Simulation summary

tetragonal Y-Hf-Zn compound Y$_3$HfZn$_4$ (P4/mmm) by r2SCAN+SOC → calculated band-gap energy 0.0 eV